Formula; System; Theory; Remark; Solution energy per In, taking up bixbyite In₂O₃ and giving off monoclinic HfO₂ [eV per In]; Δ(E_vac,near − E_vac,far) on doping (faces near to and far from the dopants) [eV]
T-phase (P42/nmc) Hf₀.₅Zr₀.₅O₂ (101) film with 6 layers of metal ions and vacuum on both sides; indexed with a 3.6 × 3.6 × 5.2 Å unit cell, Hf and Zr alternating plane by plane, unpassivated faces, 2 In at Hf sites plus 1 vacant O site per 45 Å² cell, dopants in the outermost cation layer; PBEsol on r2SCAN+rVV10 geometries; "not checked against measurements; includes the doped film's leaving its phase"; -0.277; 1.68